Task: estimate the DD-r2SCAN result for a F atom occupying an As lattice site (F_As) in cubic GaAs (net spin 1 μB at charge +1 and 0 μB at charge 0) (remark: one charge is never the lowest (negative U); it has rearranged away from the named sites; such values missed their lab check).
Answer: vertical emission energy if radiative (electron capture at charge +1) 0.20 eV and vertical photoionization energy (hole release from charge +1) 1.15 eV

Task: estimate the DD-r2SCAN result for Nb on Hf's site next to interstitial H in monoclinic HfO2 (space group P21/c) (net spin 0 μB at charge 0 and 1 μB at charge -1) (remark: the host also self-traps holes; such values missed their lab check).
Answer: vertical emission energy if radiative (hole capture at charge -1) 3.69 eV and vertical photoionization energy (hole release from charge 0) 5.59 eV